First-principles data

r²SCAN predicts that a single Ar atom inserted into amorphous WN (mean over cells, without zero-point energy) (remark: not checked against measurements; a most stable site has a host atom moved to another place, and a lower one may have been missed; a learned potential made the glass) has an Es at the lowest-energy site per atom, relative to gas-phase Ar of 3.81 eV. RPBE on rescaled r2SCAN geometries predicts that a single He atom inserted into amorphous MoN (mean over cells, without zero-point energy) (remark: not checked against measurements; a learned potential made the glass) has an Es at the lowest-energy site per atom, relative to gas-phase He of 1.15 eV. r²SCAN predicts that a single B atom inserted into amorphous Al₆₀Ti₄₀ (mean over cells, without zero-point energy) (remark: not checked against measurements; a site's energy may be too low, if the glass itself settled; a most stable site has a host atom moved to another place, and a lower one may have been missed; a learned potential made the glass) has a solution energy at the most stable site per atom, relative to α-rhombohedral B of -0.98 eV and a diffusion activation energy ED of 2.07 eV. PBEsol on rescaled r2SCAN geometries gives a single C atom inserted into amorphous Ti₃₅Al₁₅N₅₀ (in one cell, at the most stable site, with nearby atoms Ti 1.95, Al 1.97, Ti 2.08, Ti 2.22, Ti 2.32, Ti 2.48 Å away, without zero-point energy) (remark: not checked against measurements; the glass itself settled at a site, which makes this unsure; a learned potential made the glass) a ΔE_sol per atom at the most stable site, referenced to diamond of -0.63 eV. r²SCAN predicts that a single He atom inserted into amorphous Ta₃₆Si₁₄N₅₀ (mean over cells, without zero-point energy) (remark: not checked against measurements; a cell of the glass isn't fully settled; the glass itself settled at a site, which makes this unsure; a most stable site has a host atom moved to another place, and a lower one may have been missed; a learned potential made the glass) has an Es at the lowest-energy site per atom, relative to gas-phase He of 0.69 eV. PBEsol on rescaled r2SCAN geometries predicts that a single O atom inserted into amorphous Mo₃₆Si₁₈N₄₆ (mean over cells, without zero-point energy) (remark: not checked against measurements; a most stable site has a host atom moved to another place, and a lower one may have been missed; a learned potential made the glass) has a solution energy E_sol at the lowest-energy site (per atom, referenced to triplet O₂ gas) of -3.28 eV. PBEsol on rescaled r2SCAN geometries gives an extra O atom in amorphous Ni50Ta50 (in one cell, at the most stable site, with nearby atoms Ta 2.13, Ta 2.21, Ta 2.22, Ta 2.25, Ta 2.25, Ta 2.27 Å away, without zero-point energy) (remark: not checked against measurements; a learned potential made the glass) a solution energy E_sol at the lowest-energy site (per atom, referenced to triplet O₂ gas) of -3.85 eV. r²SCAN gives a single Cl atom inserted into amorphous Ti₃₅Al₁₅N₅₀ (in one cell, at the most stable site, with nearby atoms Al 2.30, Ti 2.59, Ti 2.60, Al 2.77 Å away, without zero-point energy) (remark: not checked against measurements; a site's energy may be too low, if the glass itself settled; a cell of the glass isn't fully settled; a most stable site has a host atom moved to another place, and a lower one may have been missed; a learned potential made the glass) an incorporation energy per atom at the most stable site (Cl₂ gas reference) of -2.11 eV. r²SCAN predicts that an extra Br atom in amorphous TiSi (in one cell, at the most stable site, with nearby atoms Ti 2.56, Ti 2.58, Ti 2.61, Ti 2.62, Ti 2.77, Ti 2.83 Å away, without zero-point energy) (remark: not checked against measurements; a site's energy may be too low, if the glass itself settled; a most stable site has a host atom moved to another place, and a lower one may have been missed; a learned potential made the glass) has an incorporation energy per atom at the most stable site (Br₂ gas reference) of 0.37 eV. r²SCAN predicts that a single C atom inserted into amorphous W₃₆Si₁₄N₅₀ (in one cell, at the most stable site, with nearby atoms Si 1.82, W 2.19, W 2.20, W 2.31, W 2.45, W 2.71 Å away, without zero-point energy) (remark: not checked against measurements; the glass itself settled at a site, which makes this unsure; a cell of the glass isn't fully settled; a learned potential made the glass) has a ΔE_sol per atom at the most stable site, referenced to diamond of 0.03 eV. RPBE on rescaled r2SCAN geometries gives a single N atom inserted into amorphous Al₆₀Ti₄₀ (in one cell, at the most stable site, with nearby atoms Ti 1.98, Ti 2.00, Al 2.10, Ti 2.10, Ti 2.15, Ti 2.18 Å away, without zero-point energy) (remark: not checked against measurements; a learned potential made the glass) an incorporation energy per atom at the most stable site (N₂ gas reference) of -2.38 eV. PBEsol on rescaled r2SCAN geometries predicts that a single H atom inserted into amorphous Ta₅₀Si₂₀N₃₀ (in one cell, at the most stable site, with nearby atoms Ta 1.85, Ta 1.85, N 2.41 Å away, without zero-point energy) (remark: not checked against measurements; a learned potential made the glass) has an incorporation energy per atom at the most stable site (H₂ gas reference) of -0.27 eV. RPBE on rescaled r2SCAN geometries predicts that a single H atom inserted into amorphous Ru₇₀Ta₃₀ (mean over cells, without zero-point energy) (remark: the same calculation in r2SCAN missed its lab check on diffusion barriers; a learned potential made the glass) has an incorporation energy per atom at the most stable site (H₂ gas reference) of -0.04 eV. RPBE on rescaled r2SCAN geometries predicts that a single N atom inserted into amorphous Ru₈₀P₂₀ (mean over cells, without zero-point energy) (remark: not checked against measurements; a learned potential made the glass) has an incorporation energy per atom at the most stable site (N₂ gas reference) of 0.82 eV. RPBE on rescaled r2SCAN geometries predicts that a single H atom inserted into amorphous TaC (in one cell, at the most stable site, with nearby atoms Ta 1.97, Ta 2.02, Ta 2.03 Å away, without zero-point energy) (remark: not checked against measurements; a learned potential made the glass) has an incorporation energy per atom at the most stable site (H₂ gas reference) of -0.18 eV. r²SCAN predicts that a single N atom inserted into amorphous Ta₇₅Si₂₅ (in one cell, at the most stable site, with nearby atoms Ta 2.11, Ta 2.14, Ta 2.15, Ta 2.18, Ta 2.22, Ta 2.32 Å away, without zero-point energy) (remark: not checked against measurements; a learned potential made the glass) has an incorporation energy per atom at the most stable site (N₂ gas reference) of -3.10 eV. RPBE on rescaled r2SCAN geometries gives a single C atom inserted into amorphous Ta₄N₅ (in one cell, at the most stable site, with nearby atoms Ta 2.11, Ta 2.18, Ta 2.22, Ta 2.24, Ta 2.26 Å away, without zero-point energy) (remark: not checked against measurements; a cell of the glass isn't fully settled; a most stable site has a host atom moved to another place, and a lower one may have been missed; a learned potential made the glass) a ΔE_sol per atom at the most stable site, referenced to diamond of -0.48 eV. RPBE on rescaled r2SCAN geometries predicts that a single Cl atom inserted into amorphous Ru₃₇Ta₃₇N₂₆ (in one cell, at the most stable site, with nearby atoms N 2.64, Ta 2.64, Ta 2.66, Ta 2.69, N 2.77, Ta 2.82, N 2.88, N 2.89, N 2.90, Ta 2.92, Ta 3.36 Å away, without zero-point energy) (remark: not checked against measurements; a learned potential made the glass) has an incorporation energy per atom at the most stable site (Cl₂ gas reference) of -0.67 eV. r²SCAN gives a single Cl atom inserted into amorphous Ru₇₀Ta₃₀ (in one cell, at the most stable site, with nearby atoms Ru 2.34, Ru 2.38, Ta 2.46, Ta 2.49, Ru 2.84 Å away, without zero-point energy) (remark: not checked against measurements; a learned potential made the glass) an incorporation energy per atom at the most stable site (Cl₂ gas reference) of 0.47 eV. RPBE on rescaled r2SCAN geometries gives an extra Br atom in amorphous WN (in one cell, at the most stable site, with nearby atoms W 2.55, W 2.58, W 2.58, N 2.63, N 2.71, N 2.81, N 2.81, W 3.02, W 3.21, W 3.22 Å away, without zero-point energy) (remark: not checked against measurements; a site's energy may be too low, if the glass itself settled; a most stable site has a host atom moved to another place, and a lower one may have been missed; a learned potential made the glass) an incorporation energy per atom at the most stable site (Br₂ gas reference) of 1.93 eV. PBEsol on rescaled r2SCAN geometries predicts that a single Cl atom inserted into amorphous W₄N (mean over cells, without zero-point energy) (remark: not checked against measurements; a most stable site has a host atom moved to another place, and a lower one may have been missed; a learned potential made the glass) has an incorporation energy per atom at the most stable site (Cl₂ gas reference) of 0.46 eV. r²SCAN predicts that a single C atom inserted into amorphous TaC (mean over cells, without zero-point energy) (remark: not checked against measurements; the glass itself settled at a site, which makes this unsure; a cell of the glass isn't fully settled; a most stable site has a host atom moved to another place, and a lower one may have been missed; a learned potential made the glass) has a ΔE_sol per atom at the most stable site, referenced to diamond of -0.41 eV. PBEsol on rescaled r2SCAN geometries gives a single Br atom inserted into amorphous Ti₃₅Si₂₂N₄₃ (mean over cells, without zero-point energy) (remark: not checked against measurements; a site's energy may be too low, if the glass itself settled; a most stable site has a host atom moved to another place, and a lower one may have been missed; the glass itself settled at a site, which makes this unsure; a learned potential made the glass) an incorporation energy per atom at the most stable site (Br₂ gas reference) of -1.29 eV.